At the PBEsol on HSE06 geometries level, the O_{i}–Hf_{In} pair in monoclinic GaInO4Zn (#10) (Ga and Zn ordered in rows, charge +2, spin 1/2, on the In site with 6 O at a mean 2.19 Å, about Cs symmetry, nucleus: In with 6 O at 2.09 to 2.27 Å, 2.98 Å from the atom with the most spin, mean of 2 alike) shows an e²Qq/h of ¹¹⁵In of 172 MHz and a Voronoi spin population of the atom of 0.008 electrons. At the PBEsol on HSE06 geometries level, the H_{i}–V_{In} pair in bixbyite In2O3 (charge -1, spin 1/2, on the In site with 6 O at a mean 2.19 Å, about C1 symmetry, nucleus: In with 6 O at 2.06 to 2.29 Å, 2.29 Å from the atom with the most spin) (remark: this charge is never the stable one; the sign means little, as η is near 1) shows an e²Qq/h of ¹¹⁵In of 171 MHz.